DFT results

DFT (PBEsol) predicts that the (310) surface plane of molybdenum (Mo) (No. 229) (non-reconstructed, misoriented from the (110) plane) (remark: not checked against measurements) has a surface energy σ of 3.5 J/m². Experiment gives Mo (bcc, Im-3m) a mean surface energy of 2.2 J/m².

r²SCAN on r²SCAN+rVV10 geometries predicts that a free-standing (-101) film of 8 cation layers cut from monoclinic (P21/c) HfO2 (bare) (remark: not checked against measurements) has a surface energy σ (mean of both faces) of 1.6 J/m², an energy with respect to the bulk monoclinic (P21/c) phase of 437.3 meV per cation and an absolute vacuum-level difference between the two surfaces of 0.01 eV.

PBEsol on r²SCAN+rVV10 geometries predicts that a free-standing (110) slab of tetragonal (P42/nmc) Hf0.5Zr0.5O2 with 4 cation layers (indexed on a 3.6 × 3.6 × 5.2 Å cell, Hf and Zr in alternate planes, in-plane lattice relaxed, with areas as cut, bare, held to its symmetry) (remark: not checked against measurements; keeps its phase only while its symmetry is held) has a surface energy σ (mean of both faces) of 2.0 J/m², an energy with respect to the bulk monoclinic (P21/c) phase of 913.7 meV per cation and an absolute vacuum-level difference between the two surfaces of 0.00 eV.

one-shot HSE06 on r²SCAN+rVV10 orbitals and geometries predicts that an M-phase (P21/c) ZrO2 (011) film with 8 layers of metal ions and vacuum on both sides (3 O removed per 38 Å² of each surface, with 2 F added in place of each) (remark: not checked against measurements) has a surface energy σ (mean of both faces, relative to the crystal and free HF and H2O at 0 K) of -0.8 J/m², an E_form referenced to monoclinic P21/c bulk and free molecular HF and H2O at 0 K of -228.7 meV per cation, a reaction energy relative to the bare film per O replaced by 2 F, consuming HF and releasing H2O (negative if favorable) of -1.783 eV and a ΔIP vs. bare film (bulk VBM reference, mean of both surfaces) of 3.35 eV.

one-shot HSE06 on r²SCAN+rVV10 orbitals and geometries gives a free-standing (100) film of 6 cation layers cut from body-centred tetragonal (P42/mnm) GaN (hkl for a 5.5 × 5.5 × 3.2 Å cell, 2×1 in-plane cell, +2 H2O per face per 35 Å²) (remark: the same calculation in r2SCAN+rVV10 missed its lab check) a surface energy σ (mean of both faces, relative to the crystal and free H2O at 0 K) of -0.4 J/m² and an adsorption energy per H2O relative to the bare film (negative if favorable) of -1.792 eV.

RPBE on rescaled PBEsol geometries predicts that the (2 2 -1) surface plane of ruthenium monoaluminide (RuAl) (No. 221) (unreconstructed, vicinal to (110), second most stable step-edge termination (PBEsol, mid-range chemical potentials), lowest-coordinated atom 7-fold Ru, deficit of 0.5 Al atoms per period relative to bulk plus terraces) (remark: not checked against measurements) has a surface energy σ (chemical potentials midway between the pure elements' limits) of 2.8 J/m².

LDA on r²SCAN+rVV10 geometries predicts that a free-standing (101)-cut membrane of rutile-structured TiO2 (P42/mnm) comprising 6 cationic layers (lattice relaxed parallel to the surface, original as-cut areas, both faces bare) (remark: not checked against measurements) has a surface energy σ (mean of both faces) of 1.4 J/m² and an absolute vacuum-level difference between the two surfaces of 0.00 eV.

r²SCAN+rVV10//rev-vdW-DF2 predicts that the (213) surface plane of tantalum trialuminide (Al3Ta) (No. 139) (outer planes as cut: Al/Al/Al/Ta at depths of 0.0/0.4/0.7/1.1 Å, axes: 3.8 × 3.8 × 8.6 Å) (remark: not checked against measurements) has a surface energy σ (at mid-range chemical potentials) of 2.2 J/m².

one-shot HSE06 on r²SCAN+rVV10 orbitals and geometries predicts that a free-standing (11-20) film of 6 cation layers cut from α (corundum, R-3c) Al2O3 (indexed on a 4.8 × 4.8 × 13.0 Å cell, with 2 × (O replaced by 2 F) on each face per 36 Å² cell) (remark: not checked against measurements) has a surface energy σ (mean of both faces, relative to the crystal and free HF and H2O at 0 K) of 0.0 J/m², an energy relative to the bulk α (corundum, R-3c) phase and free HF and H2O at 0 K of -7.9 meV per cation, a reaction energy relative to the bare film per O replaced by 2 F, consuming HF and releasing H2O (negative if favorable) of -2.406 eV and a ΔIP vs. bare film (bulk VBM reference, mean of both surfaces) of 0.81 eV.

rev-vdW-DF2 predicts that the (101) surface plane of iridium monosilicide (IrSi) (No. 62) (outer planes as cut: Si/Ir2/Ir2/Si at depths of 0.0/0.2/1.9/2.1 Å, axes: 5.6 × 3.3 × 6.3 Å) (remark: not checked against measurements) has a surface energy σ (at mid-range chemical potentials) of 3.0 J/m², a surface energy σ (Si-poor limit) of 2.8 J/m² and a surface energy σ (Si-rich limit) of 3.2 J/m².

r²SCAN+rVV10//rev-vdW-DF2 gives the (10-10) surface of Ti5Si3 (P63/mcm) (outer planes as cut: Si2/Ti2/Ti2/Ti2Si2 at depths of 0.0/0.4/0.9/2.5 Å) (remark: not checked against measurements) a surface energy σ of 2.5 J/m².

r²SCAN on r²SCAN+rVV10 geometries predicts that a free-standing (110)-cut membrane of rutile-structured GeO2 (P42/mnm) comprising 3 cationic layers (pristine surface) (remark: not checked against measurements) has a surface energy σ (mean of both faces) of 1.3 J/m², an energy with the rutile-structured bulk (P42/mnm) taken as zero of 474.1 meV per cation and an absolute vacuum-level difference between the two surfaces of 0.00 eV.